Computed values

Q: What does DFT-PBE give for TaLi7O6 [#146] ((0001) biaxial strain, ε∥ = +1.5%, ε⊥ = 0)?
A: The nearest-neighbor distance averaged over all atoms is 1.960 Å, the shortest Ta nearest-neighbour distance is 2.002 Å and the distance from tantalum to the furthest atom in its first coordination sphere is 2.058 Å.

Task: estimate the DFT-PBEsol result for SnMg2GeN4 [#7] (under uniaxial strain of +2% in the [001] direction, other dimensions fixed).
Answer: nearest-neighbor distance averaged over all atoms 1.954 Å, shortest Mg nearest-neighbour distance 2.080 Å and distance from magnesium to the furthest atom in its first coordination sphere 2.145 Å

Task: estimate the DFT (LDA) result for Ga3LiLa [#119] (cell parameters taken from LaCuGa3).
Answer: nearest-neighbor distance averaged over all atoms 2.605 Å and mean bond length between the Li site and its 4 nearest neighbours 2.498 Å

Q: What does DFT-PBE give for Ga3PO7 [#160] ((0001) biaxial strain, ε∥ = +3%, ε⊥ = 0)?
A: The nearest-neighbor distance averaged over all atoms is 1.760 Å, the shortest O nearest-neighbour distance is 1.538 Å and the distance from oxygen to the furthest atom in its first coordination sphere is 1.951 Å.

Q: What does DFT-PBEsol give for TaZrC2 [#123] (+2.25% [001]/[110] shear strain)?
A: The nearest-neighbor distance averaged over all atoms is 2.265 Å, the shortest C nearest-neighbour distance is 2.265 Å and the distance from carbon to the furthest atom in its first coordination sphere is 2.278 Å.

Task: estimate the DFT-PBE result for NbInPb2O6 [#38] ((100) biaxial strain, ε∥ = +2%, ε⊥ = 0).
Answer: nearest-neighbor distance averaged over all atoms 2.055 Å, shortest O nearest-neighbour distance 1.840 Å and distance from oxygen to the furthest atom in its first coordination sphere 2.717 Å

Q: What does PBE+D3(BJ) give for MoNbSe3S [#156] ((0001) biaxial strain, ε∥ = +3%, ε⊥ = 0)?
A: The nearest-neighbor distance averaged over all atoms is 2.541 Å, the shortest S nearest-neighbour distance is 2.476 Å and the distance from sulfur to the furthest atom in its first coordination sphere is 2.476 Å.

Task: estimate the DFT-PBEsol result for a two-dimensional (2D) nanosheet of InBiSb4Te9 (biaxial strain ε∥ = +1.6%).
Answer: nearest-neighbor distance averaged over all atoms 3.000 Å, vertical height h between the lowest and highest atoms 7.273 Å, shortest Sb nearest-neighbour distance 2.942 Å and distance from antimony to the furthest atom in its first coordination sphere 3.183 Å